Calculated properties

- clean Cu(111), reaction Ru(PhEt)(Et-chd) → Ru(PhEt)* + Et-chd* (Ru(PhEt)(Et-chd) = (1-ethyl-1,4-cyclohexadiene)(ethylbenzene)ruthenium), 1.48 nm² periodic slab model: r²SCAN+rVV10 (remark: its electronic state is in doubt; the saddle covers only part of the step; the saddle may be that of another motion) smallest of the 4 scissile ruthenium–carbon bond distances at the transition state 2.18 Å, longest ruthenium–carbon distance in the transition state among the 4 such bonds broken in the reaction 4.34 Å, lower bound on the saddle-point imaginary frequency 43 cm^-1, ΔZPE‡ relative to the separated reactants -0.14 eV